DFT results

| Crystal | Space group | Case | Method | Result |
|---|---|---|---|---|
| HfZrO4 | P-1 | interstitial Si, an ordered alloy | HSE06 | d_min(Si–O), q = +4 1.69 Å; d_min(Si–O), q = +2 1.67 Å; d_min(Si–O), q = 0 1.78 Å |
| B-tantalum(V) oxide | - | silicon incorporated on the oxygen sublattice, 4e Wyckoff site, 2 Ta neighbours, mean distance 1.91 Å | r2SCAN | d_min(Si–O), q = +6 1.74 Å; magnitude of the Si displacement from its lattice site for defect charge +6 1.93 Å; d_min(Si–O), q = +4 1.71 Å; magnitude of the Si displacement from its lattice site for defect charge +4 2.12 Å; d_min(Si–O), q = +2 1.70 Å; magnitude of the Si displacement from its lattice site for defect charge +2 1.90 Å |